RbCuH₂ [Fddd, No. 70]; HSE06; calculated least direct gap: 2.51 eV; calculated band gap with spin-orbit coupling: 2.49 eV
Ge₂TeSe [R3m, No. 160]; GW (G₀W₀@HSE06); calculated least direct gap: 1.59 eV; quasiparticle weight at valence top: 0.78; quasiparticle weight at conduction bottom: 0.79; calculated band gap with spin-orbit coupling: 0.43 eV; calculated least direct gap with spin-orbit coupling: 1.47 eV
K₃MgCd₂Cl₉ [P-3m1, No. 164]; r2SCAN+rVV10; calculated least direct gap: 3.52 eV
Sr₂DyMoO₆ [P2₁/c, No. 14]; HSE06 (remark: 4f levels left out); calculated least direct gap: 1.37 eV
AcNpO5 [Immm]; r2SCAN; calculated least direct gap: 1.31 eV; calculated band gap with spin-orbit coupling: 0.82 eV
Cu2Sc2Ge4O13 [P21/m]; r2SCAN+U; calculated least direct gap: 2.77 eV
RaTi(BO₃)₂ [R-3m, No. 166]; HSE06; calculated least direct gap: 3.88 eV; calculated band gap with spin-orbit coupling: 3.88 eV; calculated least direct gap with spin-orbit coupling: 3.88 eV
NaCeTi₂O₆ [Pmn2₁, No. 31]; HSE06; calculated least direct gap: 1.93 eV